We ran HISS on ordered Sn0.25Ge0.625Si0.125 (space group Cm) and found that its DOS within ~0.4 eV of E_F is 0.020 states/eV per atom.

We ran DFT (PBEsol) on a neutral Mo-site vacancy (VMo) in WMo2CrN4 (space group P-6m2) (32-atom cell, chemical potentials of the pure elements) and found that its E_form is 0.52 eV.

When V4AgS8 (space group I-4m2) is calculated with MACE-MPA-0 (machine-learned potential), the bulk modulus B_0 is 52 GPa.

We ran HSE06 hybrid DFT on KNaPdSe2 (space group Cmc2_1) and found that its computed min. direct gap is 2.345 eV and its hole effective mass m_h* harmonically averaged over directions is 1.137 m₀.